Simulation summary

r2SCAN run on diffusion of the interstitial H along the coincidence interface of C54 TiSi2(001) with bcc Ta(110), matched at 6:15 surface cells, rotated by 10.7°, Ta strained by 1.6% and 0.2%, with a the shortest axis and c the longest (remark: this method missed its lab check; an idealized interface) finished: migration barrier (along [110]) = 0.30 eV, migration barrier (in the plane, perpendicular to [110]) = 0.30 eV, migration barrier in the easiest direction minus the bulk's = -0.09 eV, migration barrier in the easiest direction minus the bulk's, plus the segregation energy = -1.03 eV
TASK on r2SCAN geometries run on Ge:Mg (Fd-3m, [Mg] = 6.8×10²⁰ cm⁻³, 1.56% of Ge sites), periodic array of neutral dopants, at the undoped r2SCAN lattice, no spin-orbit coupling, conduction band edge taken at L (remark: the same calculation in HSE06 missed its lab check; the band edge that is followed isn't the host's outermost in this method) finished: theoretical change in the band gap (undoped host with as many holes in jellium) = 0.017 eV
binary-encounter-Bethe (BEB) theory on Hartree-Fock orbitals with an ωB97M-V threshold run on gaseous FeCl2(CO)2, name: dicarbonyldichloroiron (remark: not checked against measurements) finished: total electron-impact ionization cross section at 10 eV = 0.0158 Å², total electron-impact ionization cross section at 12 eV = 0.172 Å², total electron-impact ionization cross section at 15 eV = 1.73 Å²
HSE06 run on monoclinic zirconia, Al_Zr-Y_Zr, charge -1, spin 1/2, about C1 symmetry, nucleus: Zr with 7 O at 2.03 to 2.35 Å, 2.17 Å from the atom with the most spin (remark: this charge is never the stable one; the isotropic part is numerically unsure by about 3 MHz; the isotropic part lacks core polarization) finished: principal ⁹¹Zr hyperfine value (smallest in size) = 11.9 MHz, principal ⁹¹Zr hyperfine value (middle in size) = 14.1 MHz, principal ⁹¹Zr hyperfine value (largest in size) = 14.8 MHz
RPBE on r2SCAN geometries run on molybdenum phosphide (space group P6̄m2, #187), migration of the Cr interstitial (remark: not checked against measurements) finished: migration barrier (along [001]) = 1.01 eV, migration barrier (in all three dimensions) = 1.69 eV, solution energy at the highest saddle (against bulk Cr) = 5.62 eV
B3LYP-D4/C-PCM run on second transition state in the aqueous oxidation of the Si-C bond of Si(OH)F2-CH3 (a cluster model of a low-k organosilicate) by H2O2, 3 further explicit waters, etchant at 1 mol/L, multistep oxidation; at this point: C-O forms, Si-C breaks, O-O breaks and H transfer finished: Si-C distance (bond to the leaving group) = 2.012 Å, magnitude of the imaginary frequency = 530 cm-1
PBEsol on HSE06 geometries run on 3C-SiC (space group F-43m), Cr on Si's site, 3C polytype, charge +1, spin 1/2, about D2d symmetry, nucleus: C with 1 Cr at 1.90 Å and 3 Si at 1.90 to 1.92 Å, 1.9 Å from the atom with the most spin, mean of 4 alike finished: isotropic ¹³C hyperfine coupling a = -18.9 MHz, axial ¹³C hyperfine coupling b (A∥ = a + 2b) = 1.67 MHz, net spin on the atom (in its Voronoi cell) = -0.021 electrons
r2SCAN+rVV10 run on tellurobismuthite (bismuth telluride), Kᵢ finished: Bader charge of the K atom (defect charge +1) = 0.70 e